Computed values

## Ge₂Br (P3̄m1, No. 164)
vdW-DF-cx results
magnetization M: 0.0 μB per atom

## ThNi₃Zn₂ (P6/mmm, No. 191)
DFT (r2SCAN) results
magnetization M: 0.0 μB per atom

## AcRhH₃ (Pm3̄m, No. 221)
DFT (r2SCAN) results
magnetization M: 0.0 μB per atom

## Th₂PtH₄ (I4/mcm, No. 140)
DFT (r2SCAN) results
magnetization M: 0.0 μB per atom

## LiTl₂YCl₆ (Fm3̄m, No. 225)
r2SCAN+rVV10 results
magnetization M: 0.0 μB per atom

## Pt₂Al₃Si (Pn3̄m, No. 224)
DFT (r2SCAN) results
magnetization M: 0.0 μB per atom

## magnesium scandium sulfide (Imma, No. 74)
hybrid DFT (HSE06) results
magnetization M: 0.0 μB per atom

## Mn₂PbAs₂ (P3̄m1, No. 164)
r2SCAN+rVV10 results
magnetization M: 0.0 μB per atom

## MgRuB (P6₂22, No. 180)
DFT (r2SCAN) results
magnetization M: 0.0 μB per atom

## Rb₂(N₃)Cl (C2/m, No. 12)
r2SCAN+rVV10 results
magnetization M: 0.0 μB per atom

## LiMgRh₃Cd (P6̄, No. 174)
DFT-PBE results
magnetization M: 0.0 μB per atom

## CaB₈O₆ (R3̄m, No. 166)
DFT (r2SCAN) results
magnetization M: 0.0 μB per atom

## Hg₂SeO₂F₂ (P2/c, No. 13)
r2SCAN+D4 results
magnetization M: 0.0 μB per atom

## monoclinic molybdenum(IV) telluride
r2SCAN+rVV10 results
magnetization M: 0.0 μB per atom

## AcPO₄ (Cmcm, No. 63)
DFT (r2SCAN) results
magnetization M: 0.0 μB per atom

## Sr₂Zn₅Si₃ (P4mm, No. 99)
DFT (r2SCAN) results
magnetization M: 0.0 μB per atom